DFT results

Task: estimate the r2SCANh+SOC result for Au2 Rb2 Se1 Te1 in Amm2.
Answer: average volume per atom 35.9 Å3/atom

Q: What does MS2 give for Ba1 Zn1 in Pm-3m?
A: The average volume per atom is 33.2 Å3/atom.

Q: What does MACE-MPA-0 (machine-learned potential) give for Cu1 Mg4 Rh1 in I422?
A: The average volume per atom is 18.5 Å3/atom.

Q: What does r2SCAN give for BaSrZn4O6 in C2/m?
A: The average volume per atom is 12.8 Å3/atom.

Q: What does Stillinger-Weber (force field) give for Hg2 S1 Se4 Zn3 in R3m (under biaxial strain of +2.4% in the (11-20) plane)?
A: The average volume per atom is 24.9 Å3/atom.

Task: estimate the SevenNet-l3i5 (machine-learned potential) result for Ir2 P2 Sr1 in P3_221.
Answer: average volume per atom 19.0 Å3/atom

Q: What does SCAN+rVV10 give for O1 Sn1 Zr3 in Pm-3m?
A: The average volume per atom is 17.9 Å3/atom.

Task: estimate the SOGGA result for Mg1 Se2 Zn1 in P-4m2 (P = 6 GPa).
Answer: average volume per atom 22.0 Å3/atom

Q: What does HSE12s+SOC give for Na2 Pt1 S2 in Immm?
A: The average volume per atom is 20.0 Å3/atom.

Q: What does BEEF-vdW give for Ru6 Si4 Zr1 in P-6m2?
A: The average volume per atom is 14.4 Å3/atom.

Q: What does rVV10 give for bismuth telluride bromide in P2_1/m (remark: doubtful: it relaxed to a cell whose proportions differ from the given one's by over 8%)?
A: The average volume per atom is 36.6 Å3/atom.

Task: estimate the LDA result for As2 Ga5 P2 Sb1 in I-4m2.
Answer: average volume per atom 22.1 Å3/atom

Q: What does PET-OMat-S+D3(BJ) (machine-learned potential) give for hafnium trisulphide in P2_1/m?
A: The average volume per atom is 19.8 Å3/atom.

Q: What does r2SCAN give for Rb2Na2MgZn3As4 in Fmm2?
A: The average volume per atom is 25.2 Å3/atom.

Q: What does r2SCAN give for Ga2PSb in P-4m2?
A: The average volume per atom is 24.3 Å3/atom.

Task: estimate the PET-OMat-S (machine-learned potential) result for La1 Se6 Sr2 Ta1 in R-3.
Answer: average volume per atom 30.5 Å3/atom

Task: estimate the r2SCAN-L result for Nb2MoCu in P4/mmm.
Answer: average volume per atom 16.0 Å3/atom

Task: estimate the PET-OMat-S (machine-learned potential) result for Hg1 S2 Se1 Zn2 in Imm2.
Answer: average volume per atom 23.4 Å3/atom

Q: What does r2SCAN-L give for cesium dititanate in C2/m?
A: The average volume per atom is 17.9 Å3/atom.

Q: What does r2SCAN give for Ga1 Ir1 Pd1 Zn1 in F-43m?
A: The average volume per atom is 13.9 Å3/atom.

Q: What does HSE06 give for Ge1 Pb4 Sn3 in Cmm2 (+2.4% axial strain in the [001] direction)?
A: The average volume per atom is 36.9 Å3/atom.

Task: estimate the LDA result for Al1 P1 Se4 in I-4.
Answer: average volume per atom 24.2 Å3/atom

Task: estimate the PET-OMat-S (machine-learned potential) result for NbRuNiAl in I-4m2 (at 4 GPa).
Answer: average volume per atom 14.0 Å3/atom

Task: estimate the r2SCAN result for Cd3 Hg1 S1 Se2 Te1 in Cm.
Answer: average volume per atom 29.6 Å3/atom